Simulation summary

| compound | space group | system | experiment | functional | remark | result |
|---|---|---|---|---|---|---|
| CoNi3Ge2Si2 | Pm | - | - | DFT-PBEsol | - | density 7.337 g/cm³; mean distance to the nearest neighbour 2.288 Å; lattice constant a 5.283 Å; lattice constant b 3.264 Å; lattice constant c 5.729 Å; β of the conventional cell 90.14 ° |
| ordered Sn0.625Si0.375 | P-43m, No. 215 | - | - | DFT-PBEsol | - | density 4.886 g/cm³; mean distance to the nearest neighbour 2.639 Å; lattice constant a 6.130 Å; mean distance from the Si site to its 4 nearest neighbours 2.621 Å |
| ordered InGa0.5Al0.5Se3 | Cm, No. 8 | - | - | DFT-PBEsol | - | density 5.500 g/cm³; mean distance to the nearest neighbour 2.519 Å; lattice constant a 16.37 Å; lattice constant b 3.950 Å; lattice constant c 7.619 Å; β of the conventional cell 101.2 ° |
| ordered Hf0.375Ti0.625N | P4mm, No. 99 | - | - | DFT-PBE | - | density 8.751 g/cm³; mean distance to the nearest neighbour 2.117 Å; lattice constant a 4.384 Å; lattice constant c 8.756 Å |
| Mg2HfNbO6 | P4/mmm, No. 123 | - | - | DFT-PBEsol | - | density 5.369 g/cm³; mean distance to the nearest neighbour 2.139 Å; lattice constant a 4.010 Å; lattice constant c 8.002 Å; mean distance from the Mg site to its 12 nearest neighbours 2.836 Å |
| Ti2SiV | P4/mmm | - | - | DFT-PBEsol | - | density 5.105 g/cm³; mean distance to the nearest neighbour 2.658 Å; lattice constant a 4.099 Å; lattice constant c 3.384 Å; mean distance from the V site to its 12 nearest neighbours 2.738 Å |
| BaPd2P2 | P4/mmm, No. 123 | - | a = 4.256, c = 5.647 Å (CeMg2Si2 type, powder) | DFT-PBEsol | - | density 6.817 g/cm³; mean distance to the nearest neighbour 2.624 Å; lattice constant a 4.234 Å; lattice constant c 5.599 Å; mean distance from the P site to its 6 nearest neighbours 2.560 Å |
| TaZrSe4 | P-3m1, No. 164 | - | - | PBE+D3(BJ) | - | density 7.155 g/cm³; mean distance to the nearest neighbour 2.644 Å; lattice constant a 3.535 Å; mean distance from the Zr site to its 6 nearest neighbours 2.669 Å |
| LaFeAl2O6 | I-42m | - | - | DFT-PBEsol | not the ground state | density 5.733 g/cm³; mean distance to the nearest neighbour 1.961 Å; lattice constant a 5.210 Å; lattice constant c 7.356 Å; mean distance from the Fe site to its 8 nearest neighbours 2.344 Å |
| ordered Na0.75Li0.25FeS2 | P1, No. 1 | - | - | DFT-PBE | - | density 2.588 g/cm³; mean distance to the nearest neighbour 2.330 Å; lattice constant a 6.400 Å; lattice constant b 6.641 Å; lattice constant c 8.390 Å; mean distance from the S site to its first shell of neighbours 2.294 Å |
| CdSnO2 | P4mm, No. 99 | at a pressure of 4.5 GPa | - | PBE+D3(BJ) | - | density 7.176 g/cm³; change in volume -10.90 % |
| rock-salt KF | - | - | density = 2.5 g/cm³ (NaCl structure), a = 5.34 Å (298 K, x-ray diffraction) | DFT-PBE | - | density 2.430 g/cm³; mean distance to the nearest neighbour 2.708 Å; lattice constant a 5.415 Å; mean distance from the F site to its 6 nearest neighbours 2.708 Å |
| Ir3Ge7 | Im-3m | +1% uniaxial strain along [001] | - | DFT-r2SCAN | - | density 10.86 g/cm³; mean distance to the nearest neighbour 2.543 Å; shortest distance from Ge to its first shell of neighbours 2.500 Å; longest distance from Ge to its first shell of neighbours 2.605 Å; mean transverse strain -0.248 % |
| V3Ge | P6_3/mmc, No. 194 | - | - | DFT-r2SCAN | - | density 6.912 g/cm³; mean distance to the nearest neighbour 2.594 Å; lattice constant a 5.324 Å; lattice constant c 4.413 Å; mean distance from the Ge site to its 12 nearest neighbours 2.691 Å |
| MgAgZnPb | F-43m, No. 216 | - | - | DFT-PBEsol | - | density 8.209 g/cm³; mean distance to the nearest neighbour 2.985 Å; lattice constant a 6.893 Å; mean distance from the Pb site to its 8 nearest neighbours 2.985 Å |
| CoRu | Cmme, No. 67 | - | - | DFT-PBE | - | density 10.27 g/cm³; mean distance to the nearest neighbour 2.484 Å; lattice constant a 2.721 Å; lattice constant b 4.423 Å; lattice constant c 8.599 Å; mean distance from the Ru site to its 8 nearest neighbours 2.601 Å |
| NiCO3 | R-3c, No. 167 | - | density = 4.39 g/cm³ (calcite type), a = 4.598, c = 14.723 Å (calcite type, 299 K, X-ray diffraction) | DFT-r2SCAN | not the ground state | density 4.422 g/cm³; mean distance to the nearest neighbour 1.444 Å; lattice constant a 4.598 Å; lattice constant c 14.61 Å; mean distance from the Ni site to its 6 nearest neighbours 2.065 Å |
| CdMgHg2STe3 | Pmm2 | - | - | DFT-PBE | - | density 5.996 g/cm³; mean distance to the nearest neighbour 2.717 Å |
| Ge2BiGaS5 | P3m1, No. 156 | - | - | r2SCAN+rVV10 | - | density 4.816 g/cm³; mean distance to the nearest neighbour 2.514 Å; lattice constant a 3.669 Å; lattice constant c 17.28 Å; mean distance from the S site to its first shell of neighbours 2.716 Å |
| MgInP2C2 | Pmm2, No. 25 | - | - | DFT-PBEsol | - | density 3.758 g/cm³; mean distance to the nearest neighbour 1.956 Å; lattice constant a 2.591 Å; lattice constant b 5.376 Å; lattice constant c 7.142 Å; mean distance from the P site to its 3 nearest neighbours 2.331 Å |
| LuDyFe4 | F-43m, No. 216 | +2.4% (001) biaxial strain | - | DFT-PBEsol | - | density 10.49 g/cm³; mean distance to the nearest neighbour 2.612 Å; shortest distance from Dy to its first shell of neighbours 2.867 Å; longest distance from Dy to its first shell of neighbours 3.068 Å; strain normal to the (001) plane -2.522 % |
| Fe2OF3 | Pmn2_1, No. 31 | - | - | DFT-PBE | not the ground state | density 4.242 g/cm³; mean distance to the nearest neighbour 2.004 Å; lattice constant a 3.108 Å; lattice constant b 9.643 Å; lattice constant c 4.824 Å; shortest distance from Fe to another atom 1.911 Å |
| WTaS3Se | Pm, No. 6 | - | - | PBE+D3(BJ) | - | density 7.965 g/cm³; mean distance to the nearest neighbour 2.443 Å; lattice constant a 5.652 Å; lattice constant b 3.263 Å; lattice constant c 12.21 Å; β of the conventional cell 90.12 ° |
| Pd5Ge2 | R-3m | - | - | DFT-PBEsol | - | density 10.70 g/cm³; mean distance to the nearest neighbour 2.505 Å; lattice constant a 4.212 Å; lattice constant c 20.53 Å; mean distance from the Pd site to its first shell of neighbours 2.820 Å |